Calculations on Ru_Al in NiAl(100) (Al termination, depth 2.9 Å) with r2SCAN+rVV10 on rescaled rev-vdW-DF2 geometries (remark: the same calculation in rev-vdW-DF2 missed its lab check on pure metals) yield a ΔE$_{seg}$ (this site minus the equivalent site at 5.7 Å depth) of -0.68 eV.